First-principles data

[r²SCAN] calcium magnesium arsenide (CaMg2As2) (#164): hole mass (harmonic mean over directions) = 0.300 m_e, shear modulus (Hill average) = 40.93 GPa, Young's modulus (Hill average) = 98.39 GPa, elastic constant C11 = 114.2 GPa, elastic constant C12 = 35.75 GPa
[RPBE] PbNb2O6 (R3), +1.5% biaxial strain in the (0001) plane (remark: doubtful): hole mass (harmonic mean over directions) = 2.312 m_e
[PBE] chalcopyrite AlCuS2, -1% uniaxial strain along [100]: hole mass (harmonic mean over directions) = 0.727 m_e, energy relative to the unstrained cell = 0.379 meV/atom, uniaxial stress, positive in tension = -0.603 GPa; vs lab value: unstrained AlCuS2 (I-42d): hole mass = 1.1 m_e (single crystal, heavy holes, topmost valence band V1, from exciton translation mass 1.0-1.3, exciton reflectivity analysis)
[rev-vdW-DF2] Sn3Ge5Se7Te (#6), +3.6% shear strain between [100] and [010]: hole mass (harmonic mean over directions) = 0.358 m_e, energy relative to the unstrained cell = 3.964 meV/atom, shear stress = 1.379 GPa
[LDA] molybdenum sulfide (MoS2), sheet, +1.5% biaxial strain in its plane: hole mass (harmonic mean over directions) = 3.119 m_e, energy relative to the unstrained cell = 6.306 meV/atom, mean in-plane stress, positive in tension = 2.557 N/m
[GFN1-xTB (tight binding)] bronze-phase TiO2, +1.5% uniaxial strain along [010] (remark: doubtful): hole mass (harmonic mean over directions) = 4.540 m_e; vs lab value: unstrained TiO2 (anatase, I41/amd): hole mass = 0.8 m_e (298 K)
[PBE] cadmium zinc oxide (CdZn3O4) (#115) (remark: doubtful: the gap is so narrow that the bands may be inverted): hole mass (harmonic mean over directions) = 0.172 m_e
[r²SCAN] Zn4S3Te (#8) (remark: doubtful): hole mass (harmonic mean over directions) = 0.374 m_e
[PBE] InKBrI (#160), at 1.5 GPa: hole mass (harmonic mean over directions) = 0.998 m_e
[PBE] BiNaF2I2 (#99) (remark: doubtful): hole mass (harmonic mean over directions) = 1.333 m_e
[PBEsol] ScYB4N6 (#8) (remark: doubtful): hole mass (harmonic mean over directions) = 0.874 m_e
[vdW-DF2] high quartz (SiO2), +1.2% shear strain between [0001] and [11-20] (remark: doubtful): hole mass (harmonic mean over directions) = 2.463 m_e
[PBE] tin carbide (SnC) (#186): hole mass (harmonic mean over directions) = 0.191 m_e
[PBE] SnSi4C5 (#82): hole mass (harmonic mean over directions) = 0.493 m_e
[TASK] Ga4PAs3 (#156), at 1.5 GPa: hole mass (harmonic mean over directions) = 0.206 m_e
[PBE] CdHg5Te6 (C2): hole mass (harmonic mean over directions) = 0.871 m_e
[revPBE] B6Sb5N (P31m): hole mass (harmonic mean over directions) = 0.323 m_e
[PBEsol] ScSbSeTe2 (#11), -3% biaxial strain in the (001) plane: hole mass (harmonic mean over directions) = 0.552 m_e
[PBEsol] indium gallium aluminum nitride (In4GaAlN6) (#8): hole mass (harmonic mean over directions) = 0.161 m_e
[WC] AgSrSCl (#129): hole mass (harmonic mean over directions) = 0.818 m_e
[PBE] matlockite-type LaOI (remark: doubtful): hole mass (harmonic mean over directions) = 0.769 m_e
[PBEsol] Y3CF5 (P-62m), at 2 GPa (remark: doubtful): hole mass (harmonic mean over directions) = 0.567 m_e
[PBE] β-Li3PO4 (#31), +2.4% uniaxial strain along [001], other dimensions held: hole mass (harmonic mean over directions) = 3.489 m_e, energy relative to the unstrained cell = 1.924 meV/atom, uniaxial stress, positive in tension = 3.140 GPa
[LDA] MgGeO2 (#6) (remark: doubtful): hole mass (harmonic mean over directions) = 3.292 m_e